At the PBEsol ΔSCF on r2SCAN+rVV10 geometries level, a surface O atom (bonded to H and Si, and to Al of the adsorbate; donating an H bond to O; 0.1 Å below the adsorbate-free surface's top heavy atom) beside intact adsorbed AlMe2Cl on α-cristobalite SiO2(101) with 4.9 single silanols per nm² (coverage 0.61 per nm²) (remark: its lab check passed, but had no case like this) shows a core-level O 1s binding energy (from the vacuum level of the adsorbate-free surface, calibrated to one measured line) of 539.50 eV and a core-level O 1s binding-energy shift (relative to the substrate's own line) of 1.56 eV.

At the PBEsol ΔSCF on r2SCAN+rVV10 geometries level, an O atom (in ClOS; bonded to S, and to Hf of the surface) of reacted SOCl2 (split into ClO2S (with O from the slab, on Hf) and Cl (on Hf)) on a-HfO₂ (6.7 OH/nm²) (adsorbed at an areal density of 0.84/nm²) (remark: its lab check passed, but had no case like this; one small patch, and a learned potential made the glass; other products may be lower) shows a core-level O 1s binding energy (from the vacuum level of the adsorbate-free surface, calibrated to one measured line) of 536.37 eV and a core-level O 1s binding-energy shift (relative to the substrate's own line) of 1.86 eV.